Computed values

crystal	case	functional	remark	⁷¹Ga QCC (C_Q) [MHz]	EFG tensor asymmetry
non-crystalline InGaZnO₄ formed by cooling at 3 kelvin per picosecond	Ga atom (bonded to 4 O; 2.57 Å from the defect) at interstitial H (charge +1; as a hydroxyl; nearest metals Zn at 2.4 Å, Zn at 2.4 Å, In at 2.5 Å, Ga at 2.6 Å and Ga at 2.9 Å)	DFT-r2SCAN	such values missed their lab check; a learned potential made the glass; includes a lasting rearrangement of the glass	-13.9	0.73